DFT results

Boltzmann equation in r2SCAN gives CaGe(BO3)2 [R-3] a relative coherence contribution to the lattice thermal conductivity at 300 K (BTE, r2SCAN) of 2.15 %, an anisotropy factor κ_lat(max)/κ_lat(min) at T = 300 K from the BTE with the r2SCAN meta-GGA of 1.85, a smallest eigenvalue of the κL tensor at 300 K (r2SCAN-BTE) of 8.37 W m-1 K-1, a mean phonon Γ/ω at 300 K (r2SCAN BTE) of 1.09 % and an average lattice thermal conductivity at 300 K (r2SCAN) of 13.09 W m-1 K-1.
Boltzmann equation in r2SCAN predicts that MgTa2O6 [P42/mnm] has a relative coherence contribution to the lattice thermal conductivity at 300 K (BTE, r2SCAN) of 8.10 %, a lattice thermal conductivity anisotropy κ_max/κ_min at 300 K (r2SCAN) of 1.13, a lowest directional κL at 300 K (r2SCAN) of 6.26 W m-1 K-1, a mode-averaged phonon linewidth normalized by frequency at 300 K with the r2SCAN meta-GGA of 3.1 % and an average lattice thermal conductivity at 300 K from the Boltzmann transport equation with r2SCAN of 6.78 W m-1 K-1.
Boltzmann equation in r2SCAN gives alpha-SrSiO₃ [C2/c, no. 15] a relative coherence contribution to the lattice thermal conductivity at 300 K (BTE, r2SCAN) of 11.00 %, an anisotropy factor κ_lat(max)/κ_lat(min) at T = 300 K from the BTE with the r2SCAN meta-GGA of 1.42, a smallest eigenvalue of the κL tensor at 300 K (r2SCAN-BTE) of 2.61 W m-1 K-1, a mode-averaged phonon linewidth normalized by frequency at 300 K with the r2SCAN meta-GGA of 2.2 % and an average lattice thermal conductivity at 300 K (r2SCAN) of 2.98 W m-1 K-1.
Boltzmann equation in r2SCAN+rVV10 predicts that Cd3Se2S [Cmc21] has a relative coherence contribution to the lattice thermal conductivity at 300 K (BTE, r2SCAN) of 2.98 %, an anisotropy factor κ_lat(max)/κ_lat(min) at T = 300 K from the BTE with the r2SCAN meta-GGA of 1.07, a smallest eigenvalue of the κL tensor at 300 K (r2SCAN-BTE) of 4.51 W m-1 K-1, a mean phonon Γ/ω at 300 K (r2SCAN BTE) of 2.35 % and an average lattice thermal conductivity at 300 K from the Boltzmann transport equation with r2SCAN of 4.64 W m-1 K-1.
Boltzmann equation in r2SCAN gives cubic CdZn₃S₄ [P-43m, no. 215] a relative coherence contribution to the lattice thermal conductivity at 300 K (BTE, r2SCAN) of 1.22 %, an anisotropy factor κ_lat(max)/κ_lat(min) at T = 300 K from the BTE with the r2SCAN meta-GGA of 1.00, a smallest eigenvalue of the κL tensor at 300 K (r2SCAN-BTE) of 14.98 W m-1 K-1, a mean phonon Γ/ω at 300 K (r2SCAN BTE) of 1.48 % and an average lattice thermal conductivity at 300 K (r2SCAN) of 15.0 W m-1 K-1.
Experimentally, GaAs (F-43m) has a thermal conductivity of 46 W/(m K) (typical value). Boltzmann equation in r2SCAN+rVV10 predicts that zinc blende GaAs [F-43m, no. 216] has a relative coherence contribution to the lattice thermal conductivity at 300 K (BTE, r2SCAN) of 0.32 %, an anisotropy factor κ_lat(max)/κ_lat(min) at T = 300 K from the BTE with the r2SCAN meta-GGA of 1.00, a smallest eigenvalue of the κL tensor at 300 K (r2SCAN-BTE) of 45.97 W m-1 K-1, a mean phonon Γ/ω at 300 K (r2SCAN BTE) of 0.52 % and an average lattice thermal conductivity at 300 K from the Boltzmann transport equation with r2SCAN of 45.97 W m-1 K-1.
Boltzmann equation in r2SCAN gives MgCuSb [Pnma] a relative coherence contribution to the lattice thermal conductivity at 300 K (BTE, r2SCAN) of 35.00 % and a mode-averaged phonon linewidth normalized by frequency at 300 K with the r2SCAN meta-GGA of 6.7 %.
Experiment gives SiC (P63mc) a thermal conductivity of 4.9 W/(cm K) (4H, 300 K). Boltzmann equation in r2SCAN predicts that 4H-SiC has a relative coherence contribution to the lattice thermal conductivity at 300 K (BTE, r2SCAN) of 0.00 %, an anisotropy factor κ_lat(max)/κ_lat(min) at T = 300 K from the BTE with the r2SCAN meta-GGA of 1.26, a smallest eigenvalue of the κL tensor at 300 K (r2SCAN-BTE) of 341.57 W m-1 K-1, a mode-averaged phonon linewidth normalized by frequency at 300 K with the r2SCAN meta-GGA of 0.1 % and an average lattice thermal conductivity at 300 K (r2SCAN) of 400.08 W m-1 K-1.
Boltzmann equation in r2SCAN gives CaTa2O6 [Pnma] a relative coherence contribution to the lattice thermal conductivity at 300 K (BTE, r2SCAN) of 8.76 %, an anisotropy factor κ_lat(max)/κ_lat(min) at T = 300 K from the BTE with the r2SCAN meta-GGA of 2.62, a lowest directional κL at 300 K (r2SCAN) of 3.71 W m-1 K-1, a mean phonon Γ/ω at 300 K (r2SCAN BTE) of 2.01 % and an average lattice thermal conductivity at 300 K from the Boltzmann transport equation with r2SCAN of 5.90 W m-1 K-1.
Boltzmann equation in r2SCAN predicts that cubic Hf₃GeO₈ [P-43m, no. 215] has a relative coherence contribution to the lattice thermal conductivity at 300 K (BTE, r2SCAN) of 5.79 %, an anisotropy factor κ_lat(max)/κ_lat(min) at T = 300 K from the BTE with the r2SCAN meta-GGA of 1.00, a smallest eigenvalue of the κL tensor at 300 K (r2SCAN-BTE) of 6.83 W m-1 K-1, a mean phonon Γ/ω at 300 K (r2SCAN BTE) of 2.16 %, an average lattice thermal conductivity at 300 K from the Boltzmann transport equation with r2SCAN of 6.83 W m-1 K-1 and a r2SCAN orientationally averaged lattice thermal conductivity κ_lat for 20 nm grains at 300 K of 3.03 W m-1 K-1.
Boltzmann equation in r2SCAN predicts that monoclinic CaMg₂F₆ [C2/m, no. 12] has a relative coherence contribution to the lattice thermal conductivity at 300 K (BTE, r2SCAN) of 11.00 %, an anisotropy factor κ_lat(max)/κ_lat(min) at T = 300 K from the BTE with the r2SCAN meta-GGA of 1.59, a smallest eigenvalue of the κL tensor at 300 K (r2SCAN-BTE) of 4.12 W m-1 K-1, a mean phonon Γ/ω at 300 K (r2SCAN BTE) of 3.60 % and an average lattice thermal conductivity at 300 K (r2SCAN) of 5.2 W m-1 K-1.
Boltzmann equation in r2SCAN gives tetragonal Ga₂GeS [I-42d, no. 122] a relative coherence contribution to the lattice thermal conductivity at 300 K (BTE, r2SCAN) of 2.29 %, an anisotropy factor κ_lat(max)/κ_lat(min) at T = 300 K from the BTE with the r2SCAN meta-GGA of 1.01, a smallest eigenvalue of the κL tensor at 300 K (r2SCAN-BTE) of 9.29 W m-1 K-1, a mean phonon Γ/ω at 300 K (r2SCAN BTE) of 1.60 % and an average lattice thermal conductivity at 300 K (r2SCAN) of 9.3 W m-1 K-1.
Measurements on As2Se3 (phase not stated) find a thermal conductivity of 1.4 W/(m K) (polycrystal, 300 K, approximate value). Boltzmann equation in r2SCAN+rVV10 predicts that monoclinic As₂Se₃ [P2₁/c, no. 14] (remark: relaxed again to a volume 10% larger than its try's) has a relative coherence contribution to the lattice thermal conductivity at 300 K (BTE, r2SCAN) of 4.44 %, an anisotropy factor κ_lat(max)/κ_lat(min) at T = 300 K from the BTE with the r2SCAN meta-GGA of 4.71, a κ_lat along the lowest-conductivity axis (T = 300 K, r2SCAN+rVV10) of 0.69 W m-1 K-1, a mean fractional phonon linewidth ⟨Γ/ω⟩ at T = 300 K from vdW-corrected r²SCAN of 1.2 % and an average lattice thermal conductivity at 300 K from the Boltzmann transport equation with r2SCAN of 1.90 W m-1 K-1.
Boltzmann equation in r2SCAN gives orthorhombic Cu₃Te₂S [Cmcm, no. 63] a relative coherence contribution to the lattice thermal conductivity at 300 K (BTE, r2SCAN) of 4.42 % and a mean phonon Γ/ω at 300 K (r2SCAN BTE) of 4.38 %.
Boltzmann equation in r2SCAN predicts that monoclinic Cu₂ZnSiTeS₃ [Cm, no. 8] has a relative coherence contribution to the lattice thermal conductivity at 300 K (BTE, r2SCAN) of 1.70 %, an anisotropy factor κ_lat(max)/κ_lat(min) at T = 300 K from the BTE with the r2SCAN meta-GGA of 1.27, a smallest eigenvalue of the κL tensor at 300 K (r2SCAN-BTE) of 5.12 W m-1 K-1, a mean phonon Γ/ω at 300 K (r2SCAN BTE) of 2.90 % and an average lattice thermal conductivity at 300 K from the Boltzmann transport equation with r2SCAN of 5.65 W m-1 K-1.
Boltzmann equation in r2SCAN+rVV10 gives Ca5Ga2As6 [Pbam] a relative coherence contribution to the lattice thermal conductivity at 300 K (BTE, r2SCAN) of 10.08 %, an anisotropy factor κ_lat(max)/κ_lat(min) at T = 300 K from the BTE with the r2SCAN meta-GGA of 1.91, a smallest eigenvalue of the κL tensor at 300 K (r2SCAN-BTE) of 2.15 W m-1 K-1, a mean phonon Γ/ω at 300 K (r2SCAN BTE) of 1.43 % and a mean phonon thermal conductivity κph at 300 K calculated using r2SCAN with van der Waals corrections of 2.85 W m-1 K-1.